Q: What does DFT-PBEsol give for BiCuFSr in P4/nmm, tetragonal?
A: The single-crystal elastic constant C33 is 67.51 GPa, the single-crystal elastic constant C44 is 31.26 GPa, the isotropic Poisson ratio (VRH) is 0.328, the longitudinal sound speed in the polycrystalline material is 3.293 km/s, the transverse wave speed c_T in a polycrystalline solid is 1.668 km/s and the Θ_D (elastic) is 201.2 K.